First-principles data

[SevenNet-0 (machine-learned potential)] Al2PAs (R3m) (remark: without LO-TO splitting): highest phonon wavenumber at q = 0 (without LO–TO splitting) = 389 cm-1